Calculated properties

ωB97X-D3(BJ) predicts that the gas-phase protolysis Mo((CH3)3CN)2(N(CH3)2)2 + H2O2 → Mo((CH3)3CN)2(N(CH3)2)(OOH) + HN(CH3)2 has a r(Mo–N) of the reacting bond in the first reactant of 1.96 Å, a Mo–N Mayer bond order in the first reactant (reacting bond) of 0.81, a q_Hirshfeld(Mo) in the first reactant of 0.76 e, a reacting H-O bond distance in reactant 2 of 0.97 Å and a H-O Mayer BO (reacting bond, reactant 2) of 0.98.